DFT results

formula; space group; system; functional; remark; result
ZrN; Fm-3m; Rh dissolved, rich limits set by the pure elements or spontaneous vacancies, ignoring other compounds; optB86b-vdW on r²SCAN geometries; the same calculation in r2SCAN missed its lab check; "equilibrium activation energy of diffusion by Zr vacancies, from its most stable site (Zr-rich) 7.26 eV; equilibrium activation energy of diffusion by N vacancies, from its most stable site (Zr-rich) 3.30 eV; equilibrium activation energy of diffusion by Zr vacancies, from its most stable site (N-rich) 2.59 eV; equilibrium activation energy of diffusion by N vacancies, from its most stable site (N-rich) 9.91 eV"
ZrC; Fm-3m; Sb dissolved, rich limits set by the pure elements or spontaneous vacancies, ignoring other compounds; PBEsol on r²SCAN geometries; "the same calculation in r2SCAN missed its lab check; this route is in doubt"; "equilibrium activation energy of diffusion by Zr vacancies, from its most stable site (Zr-rich) 11.67 eV; equilibrium activation energy of diffusion by Zr vacancies, from its most stable site (C-rich) 9.15 eV"
ZrB2; P6/mmm; Na dissolved, rich limits set by the pure elements or spontaneous vacancies, ignoring other compounds; PBEsol on r²SCAN geometries; "the same calculation in r2SCAN missed its lab check; may not be converged with the cell's size; this route is in doubt"; "equilibrium activation energy of diffusion by Zr vacancies, from its most stable site (Zr-rich) 11.22 eV; equilibrium activation energy of diffusion by Zr vacancies, from its most stable site (B-rich) 7.97 eV"
ZrSi2; Cmcm; Ta dissolved, rich limits set by the pure elements or spontaneous vacancies, ignoring other compounds; PBEsol on r²SCAN geometries; the same calculation in r2SCAN missed its lab check; "equilibrium activation energy of diffusion by Zr vacancies, from its most stable site (Zr-rich) 9.39 eV; equilibrium activation energy of diffusion by Zr vacancies, from its most stable site (Si-rich) 6.56 eV"